| Compound | Symmetry | System | Theory | Remark | Result |
|---|---|---|---|---|---|
| Ir-Rh-Co compound Ir2Rh3Co5 | P3m1, No. 156 | Fe substituting for Co (site 3 of 5), 20% Fe-doped | MS0 | - | electronic density of states near the Fermi level (within about 0.4 eV) 0.993 states/eV per atom; spin polarization near the Fermi level -6.95 %; cell spin magnetic moment 10.37 μ_B; largest local magnetic moment (spin contribution) 2.927 μ_B |
| V-Pd compound VPd | P4/nmm, No. 129 | (100) surface plane, 13.8 Å thick layer | HSE06 | doubtful: a missing or small moment may come from starting with too little spin, or none | work function 3.99 eV |